DFT results

rev-vdW-DF2//r²SCAN+rVV10 predicts that the reaction O-H* + Si2Cl6 + NMe3 → O-Si(SiCl3)Cl2* + NMe3·HCl (first ligand exchange; SiCl3 = trichlorosilyl) on (101) surface of α-cristobalite SiO2 with 4.9 Q³ silanols per nm² (simulation cell of area 1.63 nm²) (remark: not checked against measurements; other bonds change too) has a reaction energy from separated reactants to separated products of -1.16 eV, a reaction energy ΔE from non-interacting reactants to adsorbed products, desorption not included of -2.53 eV and a desorption energy of the gaseous byproduct of 1.37 eV.
LC-ωPBE-D3(BJ)/SMD//B3LYP-D4 gives the aqueous cleavage of the Si-O bond of Si(C(CH3)3)(CH3)2-OSiH3 (a cluster model of a silylated oxide or low-k film) by OH⁻ (explicit solvation by 3 further H2O, 1 mol dm⁻³ etchant, by an associative mechanism) (remark: this method missed its lab check; the change with temperature is unreliable) a lg(k/s⁻¹) per bond from Eyring theory at 80 °C and c(etchant) = 1 mol/L of -3.7.